Calculations on Ra2MnPaO6 [I4/mmm] with r2SCAN+U shifted to the HSE06 gap yield an E_onset (direct absorption, α = 1/μm) of 3.35 eV, a computed offset of the absorption onset above the band gap of 0.27 eV, an E_onset (direct absorption, α = 10/μm) of 4.21 eV, a direct absorption coefficient at 589 nm of 0.00 per μm and a η_max of an ideal 0.5 μm thick solar cell (direct transitions only) of 1.5 %.